We ran GW (G0W0@r2SCAN) on triclinic Hf7SiO16 (P1) (start: r²SCAN) and found that its theoretical energy gap is 6.66 eV. When the (121) facet of orthorhombic CaRhAu (Imma) is calculated with r²SCAN, the vacuum work function is 3.55 eV. When a neutral Ni vacancy in L12 NiPt3 (Pm-3m) is calculated with r²SCAN, the change in net spin moment caused by a single vacancy is 1.52 μ_B. We ran r²SCAN on the (010) facet of monoclinic CuCdGaSe3 (Cm) and found that its E_vac − E_VBM is 5.22 eV.